| Compound | Symmetry | Functional | Shear modulus (VRH average) [GPa] | VRH-averaged elastic modulus E [GPa] | Elastic stiffness coefficient c11 [GPa] | Elastic stiffness coefficient c12 [GPa] | Elastic stiffness coefficient c13 [GPa] | Elastic stiffness coefficient c33 [GPa] |
|---|---|---|---|---|---|---|---|---|
| ZrSSe | P3m1 | PET-MAD-S 1.6+D3(BJ) (machine-learned potential) | 23.01 | 57.11 | 128.8 | 25.53 | 10.58 | 38.46 |